Computed values

- diamond cubic Si (Fd-3m), B on Si's site next to Pt on Si's site, charge 0, Cs but nearly C3v symmetry, local vibrational mode: the 2nd highest of 2: DFT (r2SCAN) harmonic wavenumber 567 cm-1, harmonic wavenumber (64-site cell, one k-point) 562 cm-1, harmonic wavenumber (¹⁰B in place of ¹¹B at the defect's B) 587 cm-1
- amorphous SiO$_2$ with 4.1 OH/nm², band of the symmetric Si-C stretch of CH3 bonded to Si (mixed with the motion of the slab's own bonds; one mode per cell) at the reacting site before the step O-H* + O-SiMe2(NMe2)* → (O)2SiMe2* + HNMe2 (earlier: SiMe2(NMe2)2 binds at O-H and loses NMe2 as HNMe2), 1.5 nm² cell: DFT (PBEsol) (remark: such values missed their lab check in r2SCAN+rVV10; one small patch, and a learned potential made the glass; less sure, as it couples to atoms that were held) harmonic wavenumber 698 cm-1